Crystal  System  Theory  Remark  Result
amorphous phase of Si2N2O  reaction Si-N + CH3OH → Si-OCH3 + H-N of one molecule with one Si-N bond, for a single 1.74 Å bond selected for a low-lying final state, target Si attached to 1 O and 3 N, leaving N 3-fold coordinated by Si at 115° and 121° to the bond  r²SCAN+rVV10  a learned potential made the glass; other bonds change too  zero-point energy correction to the pre-reaction complex energy (relative to the free gas and the empty glass) 0.14 eV
amorphous Ta2O5  reaction Ta-O + HBr → Ta-Br + H-O of one molecule with one Ta-O bond, at one 1.93 Å bond picked as typical, with the attacked Ta bonded to 5 O, and the leaving O to 2 Ta at an angle of 135° to the bond  r²SCAN+rVV10  a learned potential made the glass; other bonds change too; includes a lasting rearrangement of the glass  zero-point energy correction to the pre-reaction complex energy (relative to the free gas and the empty glass) 0.07 eV
organosilicate glass (SiCOH) with one methyl group to each Si (modelled as Si22C22O33H66)  reaction Si-CH3 + H2S → Si-SH + CH4 of one molecule with one Si-CH3 bond, at one 1.85 Å bond picked for a low product, with the attacked Si bonded to 2 O and 2 C, and the leaving C to 3 H and 1 Si at angles of 111°, 111° and 112° to the bond  r²SCAN+rVV10  the glass is a bond-switching model  zero-point energy correction to the pre-reaction complex energy (relative to the free gas and the empty glass) 0.08 eV; zero-point correction to E_TS, with the free gas and the empty glass as reference 0.00 eV; ZPE-corrected minus uncorrected reaction energy (relative to the free gas and the empty glass, by-product released to the gas phase) 0.08 eV
amorphous GeO2  reaction Ge-O + HCl → Ge-Cl + H-O of one molecule with one Ge-O bond, at one 1.75 Å bond picked for a low transition state, with the attacked Ge bonded to 4 O, and the leaving O to 2 Ge at an angle of 119° to the bond  r²SCAN+rVV10  a learned potential made the glass  zero-point energy correction to the pre-reaction complex energy (relative to the free gas and the empty glass) 0.05 eV; ZPE-corrected minus uncorrected reaction energy (both measured from the free gas and the empty glass) 0.14 eV
amorphous ZnSnO3  reaction Sn-O + NH3 → Sn-NH2 + H-O of one molecule with one Sn-O bond, at one 2.03 Å bond picked as typical, with the attacked Sn bonded to 6 O, and the leaving O to 1 Zn and 2 Sn at angles of 106° and 128° to the bond  r²SCAN+rVV10  a learned potential made the glass; other bonds change too; the energy may include a settling of the glass  zero-point energy correction to the pre-reaction complex energy (relative to the free gas and the empty glass) 0.19 eV; ZPE-corrected minus uncorrected reaction energy (both measured from the free gas and the empty glass) 0.16 eV
a-SiC:H with 42 at.% H (modeled as Si40C44H60)  reaction Si-H + CH3OH → Si-OCH3 + H2 of one molecule with one Si-H bond, typical Si–H bond (1.48 Å), Si coordinated by 1 H + 1 C + 2 Si, leaving H bonded to 1 Si  r²SCAN+rVV10  the glass is a bond-switching model  zero-point energy correction to the pre-reaction complex energy (relative to the free gas and the empty glass) 0.09 eV; zero-point correction to E_TS, with the free gas and the empty glass as reference -0.08 eV; ZPE-corrected minus uncorrected reaction energy (relative to the free gas and the empty glass, by-product released to the gas phase) -0.15 eV
amorphous phase of GeSe  reaction Ge-Se + HCl → Ge-Cl + H-Se of one molecule with one Ge-Se bond, one site chosen for a low TS energy: bond length 2.41 Å, Ge under attack bound to 1 Se and 3 Ge, departing Se bound to 2 Ge, ∠Ge–Se–Ge = 113°  r²SCAN+rVV10  a learned potential made the glass  zero-point energy correction to the pre-reaction complex energy (relative to the free gas and the empty glass) 0.04 eV
methyl-terminated OSG (SiCOH) with Me/Si ≈ 0.33 (Si30C10O55H30 cell)  reaction Si-CH3 + H2S → Si-SH + CH4 of one molecule with one Si-CH3 bond, a single 1.84 Å bond, picked for its low product energy, between the attacked Si (bound to 3 O, 1 C) and the leaving C (bound to 3 H, 1 Si, angles to the bond 110°, 111°, 112°)  r²SCAN+rVV10  the glass is a bond-switching model  zero-point energy correction to the pre-reaction complex energy (relative to the free gas and the empty glass) 0.04 eV; zero-point correction to E_TS, with the free gas and the empty glass as reference 0.02 eV; ZPE-corrected minus uncorrected reaction energy (relative to the free gas and the empty glass, by-product released to the gas phase) 0.07 eV